Simulation summary

Q: What does rev-vdW-DF2//r2SCAN+rVV10 give for the etch step *Al + *NH2 + HF(g) + H2O(g) → *Al-F + H2O(g) + NH3(g) (HF turning NH2 into NH3, with H2O as the proton's relay) on AlN(0001) (top-layer Al sites: 75% Al-NH₂, 25% Al-NH₃) (supercell cross-section 1.00 nm²) (remark: not checked against measurements; includes a rearrangement after desorption; the polar slab has an unscreened field)?
A: The desorption energy E_des of both gas-phase products is -2.00 eV.

Task: estimate the HSE06-D3(BJ)//r2SCAN+rVV10 result for the etch step *Hf + *NH2 + HCl(g) + H2O(g) → *Hf-Cl + H2O(g) + NH3(g) (HCl turning NH2 into NH3, with H2O as the proton's relay) on aminated monoclinic HfO2(001), with 3.8 bridging NH2 and 3.8 bridging OH per nm² (1.06 nm² cell) (remark: not checked against measurements; a better way to the gas may need less; the surface is metastable, as it has a lower form).
Answer: desorption energy of the two gaseous products together 1.55 eV